{"compound": "As2O7Zn2", "space_group": "C2/c", "system": "neutral missing O atom", "method": "r2SCAN with the RPA's correction", "V_O formation energy (RPA-corrected) [eV]": 2.36}
{"compound": "cubic BaO3Zr", "space_group": "Pm-3m", "system": "neutral missing O atom", "method": "r2SCAN with the RPA's correction", "V_O formation energy (RPA-corrected) [eV]": 7.16}